Computed values

A W–S defect pair (W_Hf–S_O) in monoclinic hafnium(IV) oxide (charge -1, spin 3/2, on the O site with 3 Hf at a mean 2.08 Å, about C1 symmetry, nucleus: Hf with 7 O at 1.99 to 2.28 Å, 3.84 Å from the atom with the most spin) was studied in PBEsol on HSE06 geometries (remark: hardly checked against measurements for such a metal; the isotropic part lacks core polarization), where its Hf-177 isotropic HFCC equals 5.87 MHz and its dipolar ¹⁷⁷Hf hyperfine coupling constant T (A∥ = a_iso + 2T) equals -0.53 MHz.